Calculated properties

H$_2$I$_7$Mn$_2$ (P1) / r2SCAN+U+rVV10 / electronic density of states N(E$_F$) with SO coupling: 0.31 per eV per atom
Hf$_2$Sc$_9$Zr (P4/mmm) / DFT (r2SCAN) / electronic density of states N(E$_F$) with SO coupling: 1.07 per eV per atom / cohesive energy including spin-orbit coupling: 4.37 eV atom⁻¹
FeH$_6$NiPa (P$\bar{6}$m2) / DFT (r2SCAN) / electronic density of states N(E$_F$) with SO coupling: 0.32 per eV per atom
Ir3Sn7 (Im-3m) / DFT (r2SCAN) / electronic density of states N(E$_F$) with SO coupling: 0.18 per eV per atom